Calculated properties

When NaHgCl3 (sodium trichloromercurate) [Pnma] is calculated with r²SCAN+SOC, the valence spin splitting is 0.00 meV, the valence spin splitting coefficient α is 0.00 eV Å, the conduction spin splitting is 0.00 meV and the conduction spin splitting coefficient α is 0.00 eV Å.